r2SCAN+rVV10//rev-vdW-DF2 gives the H₂* + F* → HF* + H* step on the Al-terminated (110) facet of Al₃Ti (remark: the same calculation in rev-vdW-DF2 missed its lab check; the saddle has no imaginary mode on a rigid slab; DFT didn't follow the whole path) an activation energy E_a (reference: reactants adsorbed separately) of 1.25 eV.

ωB97M-V//ωB97X-D3(BJ) predicts that the gas-phase dissociative ionization e⁻ + GeCl3(SMe) → GeCl2(SMe) + Cl⁺ + 2 e⁻ (remark: not checked against measurements) has an E_th (thermochemical, 0 K) of 16.78 eV.

r2SCAN+rVV10 gives HF/wz-ZnO(10-10) (clean) (coverage 0.75 per nm², reacted: split into F (on Zn) and H (on O), 1 F-H bond opened) an E_ads,nl (nonlocal dispersion part of the adsorption energy) of -0.08 eV.

GGA-PBEsol gives randomly distributed H interstitials in tungsten (W) (#229) (6.0 per 100 lattice sites) a crystal density of 19.4 g/cm³ and a volumetric strain with respect to the ideal crystal with an equal number of sites (error bar of at least 0.5 percentage points) of 1.1 %.

ωB97M-V//ωB97X-D3(BJ) predicts that the gas-phase dissociative ionization e⁻ + Mo(acac)2 → Mo(acac)⁺ + acac + 2 e⁻ (acac: acetylacetonato) (remark: not checked against measurements) has an E_th (thermochemical, 0 K) of 10.79 eV.

PBE0-D3(BJ) predicts that gaseous AsCl2(NEt2) has a r_min(As–Cl), centre to ligand of 2.187 Å, a longest center-to-ligand As-Cl distance of 2.226 Å, an As-N bond distance, center to ligand of 1.796 Å, an IAO atomic charge at the As centre of 0.85 e and a Bader charge of the central As atom of 1.43 e.

rev-vdW-DF2//r2SCAN+rVV10 gives an inhibitor layer of diethyl disulfide (bound by Et2S2 → 2 C2H5S*) on TiN (100), bare (1.78 nm² cell) (remark: r2SCAN+rVV10 missed its lab check on layers' densities and losses; its electronic state is in doubt) a saturation packing density, limited by available sites or by a loss of over 1.3 eV in energy gain relative to the first molecule of 2.8 molecules per nm².

r2SCAN+rVV10 gives TiF₄ on the 0.25 ML hcp-O (2×2) precovered Ru(0001) surface (coverage 0.99 per nm², intact) (remark: a bond of the surface opens) a Bader charge on the adsorbate (net, positive for electron loss) of -0.27 e and a work function shift upon adsorption of 0.68 eV.

ωB97M-V//r2SCAN+rVV10 gives the reaction O-H* + HfCl4 → O-HfCl3* + HCl on β-Si₃N₄(0001) with 6.0 × 10¹⁴ cm⁻² OH and 6.0 × 10¹⁴ cm⁻² NH (1.50 nm² cell) (remark: r2SCAN+rVV10 missed its lab check on barriers; a lower path may exist; includes a surface proton's move; the slab has a lower form) a barrier height measured from the adsorbed state of 1.64 eV.

ωB97M-V//ωB97X-D3(BJ) gives CuCl + N₂H₄ → Cu(NH₂)₂Cl (gas phase, oxidative addition) (remark: this method missed its lab check on activation energies; spin-contaminated) a 298 K activation enthalpy for the singlet channel measured from the separated-reactant asymptote of 17.2 kJ mol⁻¹.

binary-encounter-Bethe (BEB) theory on Hartree-Fock orbitals with an ωB97M-V threshold predicts that gaseous InMe2(CH2SiMe3) (name: dimethyl(trimethylsilylmethyl)indium) (remark: not checked against measurements) has a maximum total electron-impact ionization cross section of 24.7 Å² and an E(σ_max) for electron-impact ionization of 72 eV.

optB88-vdW//r2SCAN+rVV10 gives the reaction Mo(cht)(CO)3 → Mo(cht)(CO)2* + CO* (Mo(cht)(CO)3 = tricarbonyl(cycloheptatriene)molybdenum) on clean TiSi₂(001) with the C54 structure (1.57 nm² cell) (remark: not checked against measurements; other bonds change too; the slab has a lower form) a reaction energy from the separated reactants to the adsorbed products of -3.06 eV.

PBEsol on HSE06 geometries gives the point defect Fe_{Ti} in rutile (titanium dioxide) (charge +2, spin 2, about Cs symmetry) a net spin magnetization summed over all Fe sites of 2.17 electrons, a net spin magnetization summed over all O sites of 1.88 electrons and a net spin magnetization summed over all Ti sites of -0.06 electrons.

scalar-relativistic CCSD(T) gives an isolated pair of neutral Si and As atoms (lowest electronic state found, relative to the separate atoms) (remark: not checked against measurements) a pair potential V(r) at r = 1.8 Å of -1.685 eV and a pair potential V(r) at r = 2 Å of -2.927 eV.

r2SCAN+rVV10 on rev-vdW-DF2 geometries predicts that an ordered monolayer of the thiol C2H6S (R-SH → RS* + H*, R = ethyl, H* on a surface anion) on unmodified Cu₂O (111) surface (3.23 molecules per nm², 1 per cell) (remark: this kind of calculation missed its lab check; such changes were mostly too negative; a non-stoichiometric surface may be more stable; includes a rearrangement of the surface) has a work function shift relative to the uncoated surface, from the vacuum potential step in the absence of band bending of -0.79 eV.

r2SCAN+rVV10 predicts that a freestanding ZrO₂ membrane with (011) faces and 7 cation layers, derived from the centrosymmetric Pbcn polymorph (indexed on a 5.0 × 5.6 × 5.2 Å cell, bare) (remark: not checked against measurements) has a polymorph energy of the bulk from which the slab was cut, measured from the monoclinic (P21/c) bulk of 142.5 meV per cation.

HSE06 on r2SCAN geometries predicts that the single Shockley stacking fault (3,1) on (0001) in SiC (P63mc) (4H polytype, Zhdanov numbers counted towards the Si face, under 3% compressive strain along the plane's normal, counting the work against that constant stress) has a change in electron potential energy across the fault in the direction of the cation face of -0.008 eV.

r2SCAN+rVV10 predicts that a substrate-free HfO₂ film with a thickness of 6 cation layers, cut parallel to the (100) plane of the polar Pca21 crystal (polar axis c, with 2 NH3 taken up on each face per 25 Å² cell) (remark: not checked against measurements; it may have no barrier to the lower form; only metastable) has a mean d(M–NH₂) for surface NH₂ bonded to 2 cations of 2.24 Å, a mean QTAIM charge of surface NH₂ with 2 nearest-neighbour cations of -0.60 e, an average M–NH₃ bond length for surface NH₃ coordinated to 1 cation of 2.48 Å, a mean QTAIM charge of surface NH₃ with 1 nearest-neighbour cation of 0.04 e, an avg. bond length of surface O (CN = 2) of 2.01 Å and an average Bader charge of 2-fold coordinated surface O of -1.28 e.

optB88-vdW//rev-vdW-DF2 predicts that the reaction CuCl* → Cu* + Cl* on Al-terminated θ-CuAl2(001) precovered with 15.7 Al per nm² (1.46 nm² cell) (remark: the same calculation in rev-vdW-DF2 missed its lab check on clean surfaces' barriers; the surface itself rearranges; an adsorbed state may be short-lived; it may split as it lands) has a transition-state energy relative to the adsorbed reactant of 0.07 eV.

rev-vdW-DF2 gives the surface reaction cyclo[CH(SiH)CHCHCHCH](ads) → Cp(ads) + SiH(ads) on Si-terminated hexagonal MoSi₂(10-11) a Si-C bond length in the transition state (breaking bond) of 2.89 Å, a modulus of the imaginary harmonic frequency of the transition structure on a rigid slab of 114 cm^-1, a total net Bader charge of the adsorbed species in the TS geometry of -0.83 e and a ΔE_ZPE‡ for the forward reaction of -0.05 eV.

LDA predicts that wz-Ga₀.₇₅Sc₀.₂₅N with a cation-site La concentration of 16.7% (stress-free, one quasi-random Ga28Sc12La8N48 cell, single domain) (remark: not checked against measurements) has a piezoelectric stress coefficient e33 of 1.83 C/m2, a piezoelectric stress coefficient e31 of -0.65 C/m2, a piezoelectric stress coefficient e15 of -0.51 C/m2 and an e31,eff of a substrate-clamped thin film of -1.68 C/m2.

HSE06-D3(BJ)//r2SCAN+rVV10 with a ωB97M-V cluster correction predicts that the etch step (*O)3SiH + HF(g) + HF(g) → (*O)2SiHF + *OH + HF(g) (HF breaking the Si-O back bond, with a second HF as the proton's relay) on α-cristobalite SiO2(101) with 4.9 Si-H per nm² (1.63 nm² cell) (remark: not checked against measurements; a better way to the gas may need less) has an E_des of the gaseous product of 0.33 eV.

PBE0-D3(BJ)//ωB97X-D3(BJ) gives the gas-phase ion-pair formation e⁻ + Al(allyl)2 → Al(allyl)⁺ (rearranged) + allyl⁻ + e⁻ (remark: not checked against measurements) an E_th (thermochemical, 0 K) of 8.37 eV.

transition-state theory on PBEsol with r2SCAN+rVV10's prefactor predicts that an adsorbed Ir monomer on Cu(110) stretched biaxially by 3% (remark: not checked against measurements; the adatom is metastable, as it's lower once it enters or rearranges the surface) has a jump rate per path along the easiest diffusion direction at 25 °C of 2500 s⁻¹, a jump rate per path along the easiest diffusion direction at 100 °C of 150000 s⁻¹, a jump rate per path along the easiest diffusion direction at 250 °C of 1.7e+07 s⁻¹ and a jump rate per path along the easiest diffusion direction at 400 °C of 2.3e+08 s⁻¹.

r²SCAN gives Si-doped wurtzite Al₀.₇₅Sc₀.₂₅N with Si on 6.25% of cation sites and charge-compensating vacancies on 2.08% of cation sites ((0001) film at +1% biaxial strain, one quasi-random Al32Sc12Si3N48 cell) (remark: the same calculation in HSE06 missed its lab check) a calculated band gap (counting any defect levels) of 3.11 eV.

HSE predicts that a nearest-neighbor C_{O}–N_{O} pair in ordered Hf₀.₅Zr₀.₅O₂ (#7) (an ordered alloy, in its lowest form at each charge) (remark: not checked against measurements) has a minimum eigenvalue of the elastic dipole tensor P(q = +3), electron chemical potential at the VBM (positive for a defect that expands the host) of 1.5 eV, a median eigenvalue of P_ij for q = +3 and E_F = E_v (positive = lattice expansion) of 14.1 eV and a highest principal component of the elastic dipole tensor, P_max (charge state +3, Fermi level at the valence band maximum, positive for expansion of the host) of 15.8 eV.

r2SCAN-D4/SMD//B3LYP-D4 gives Ge–O bond cleavage in Ge(OH)₂F-OSiH₃, a cluster model of oxidized SiGe, via acidic hydrolysis with H₃O⁺ in aqueous solution (3 further explicit waters, etchant at 1 mol/L, associative path) (remark: this method missed its lab check; probably too high, as the hydronium must stay beside the bond) a relative Gibbs energy of the post-reaction complex (25 °C, separated reactants as zero) of 39.4 kJ mol⁻¹.

r²SCAN predicts that the point defect Fᵢ in purple plague (AuAl₂) (#225) (most stable site, F next to 2 Al) has a minimum F-Al distance of 1.81 Å and a distance from F to the nearest ideal Al lattice site of 1.52 Å.

transition-state theory on RPBE//r2SCAN+rVV10 predicts that the reaction SiH4(g) → SiH3* + H* (dissociative adsorption) at the two atoms of one dimer (bare Ge and bare Ge) on bare Si₀.₅Ge₀.₅(001)-2×1 surface, epitaxially strained to silicon (−2.0%) (2.36 nm² cell) (remark: r2SCAN+rVV10 missed its lab check on barriers; one random arrangement of the alloy) has a log10 of the gas-surface reaction rate in s⁻¹ per free site at a reactant gas pressure of 1 Torr and 400 °C of -3.5, a log10 of the gas-surface reaction rate in s⁻¹ per free site at a reactant gas pressure of 1 Torr and 600 °C of -1.9, a log10 of the gas-surface reaction rate in s⁻¹ per free site at a reactant gas pressure of 1 Torr and 800 °C of -0.9 and a log10 of the gas-surface reaction rate in s⁻¹ per free site at a reactant gas pressure of 1 Torr and 1000 °C of -0.1.

LDA gives perovskite BaSnO3 ((001) film at +3% biaxial strain, space group Fmmm, pseudocubic axes a ≤ b, single domain at 0 K and fixed strain) (remark: not checked against measurements; its symmetry isn't settled; the gap is narrow, which makes responses unsure) an orientationally averaged static dielectric constant of 23.4, a through-thickness static relative permittivity of 18.1, an ε_s along a of 25.4, a b-axis static dielectric constant of 26.8 and a static relative permittivity along the c axis of 18.1.

transition-state theory with Eckart tunneling on PW6B95-D3(BJ)//ωB97X-D3(BJ) predicts that the ligand redistribution Pt(CH₂CHCH₂)₂(g) + AlCl₃(g) → Pt(CH₂CHCH₂)Cl(g) + Al(CH₂CHCH₂)Cl₂(g) (remark: not checked against measurements; in ωB97M-V at 300 °C it's limited by the products' separation, so only an upper bound; overstated, as the saddle lies below the reactants) has a log10 k_HPL at 100 °C (k in cm³/molecule/s) of -22.7, a log10 k_HPL at 200 °C (k in cm³/molecule/s) of -19.5, a log10 k_HPL at 300 °C (k in cm³/molecule/s) of -17.4 and a log10 k_HPL at 400 °C (k in cm³/molecule/s) of -15.9.

GGA-PBEsol gives S-for-Ni substitution at the Σ11 (113)[1-10] symmetric tilt grain boundary in cubic fluorite-type NiSi₂ (one solute atom per 0.72 nm²) (remark: not checked against measurements) a Rice-Wang strengthening energy per solute atom (positive = strengthening, negative = embrittling), solute left at its as-cleaved site of -1.84 eV.